Calculated properties

alpha-Al2O3, pair made of substitutional C on the O site and substitutional N on the O site (C_{O}–N_{O}), charge +2, spin 1/2, about C1 symmetry, nucleus: Al with 5 O at 1.84 to 1.99 Å and 1 C at 2.15 Å, 2.15 Å from the atom with the most spin
functional: HSE06
remark: the isotropic part lacks core polarization
smallest-magnitude principal value of the ²⁷Al hyperfine tensor: 25.4 MHz
²⁷Al principal hyperfine constant Aii (middle in magnitude): 25.5 MHz
²⁷Al principal hyperfine constant Aii (largest in magnitude): 45.1 MHz